Calculated properties

Crystal; Symmetry; Case; Functional; Result
BiSbO3; Pna21, orthorhombic; -; DFT-r2SCAN; longest center-to-vertex distance in the Sb coordination polyhedron 2.019 Å
Al2Ga2SbAs3; Pmm2, orthorhombic; ε_biax = +0.75% in the (001) plane; DFT-HSE06; "longest center-to-vertex distance in the Sb coordination polyhedron 2.621 Å; strain component in the direction normal to (001) -0.687 %"
In5SnSb3Te; P1, triclinic; -3.6% strain applied along the [010] axis; DFT-r2SCAN; "longest center-to-vertex distance in the Sb coordination polyhedron 2.843 Å; average transverse strain 1.085 %"
B4PAsSb2; Amm2, orthorhombic; ε_biax = +0.75% in the (010) plane; DFT-r2SCAN; "longest center-to-vertex distance in the Sb coordination polyhedron 2.260 Å; strain component in the direction normal to (010) -0.205 %"